- Na2Be4(B2O5)(BO3)2 [P1]: r2SCAN+rVV10 theoretical electronic band gap 5.58 eV
- CsCu2I3 [Cmcm]: r2SCAN-L formation energy from the elements -0.69 eV atom⁻¹